Computed values

When ZrTiS₄ [P2/m, no. 10] (under biaxial strain of +1.5% in the (100) plane) is calculated with MACE-MPA-0+D3(BJ) (machine-learned potential), the energy relative to the unstrained cell is 4.846 meV/atom and the mean in-plane stress, positive in tension is 2.446 GPa.